Simulation summary

According to r2SCAN meta-GGA, a (100) slab of Ga2Pt2Ca (P4/nmm, no. 129) (film thickness 6.1 Å) has a surface energy of 1.1 J/m2.

According to DFT (PBEsol), Mo5W4Zr (P4/mmm, no. 123) has a density of states within about 0.2 eV of the Fermi level of 0.573 states/eV per atom, a shear modulus (Hill average) of 118.3 GPa, a Young's modulus (Hill average) of 308.4 GPa, an elastic constant C11 of 473.6 GPa, an elastic constant C12 of 160.8 GPa and an elastic constant C13 of 163.2 GPa.

At the LDA+U+SOC level, H2FePO5 (C2/c, no. 15) (remark: not the ground state) shows a largest spin moment on one atom of 4.304 μB and a largest orbital moment on one atom, in size of 0.018 μB.

At the r2SCAN meta-GGA level, the neutral point defect Mn_i in Ba2PoMnO6 (Fm-3m, no. 225) (supercell of 40 atoms) (remark: not the ground state; doubtful: the moment doesn't fit the electron count, so bands are partly filled on this k-mesh) shows a net spin moment of the cell of 18.33 μB and a largest spin moment on one atom of 3.492 μB.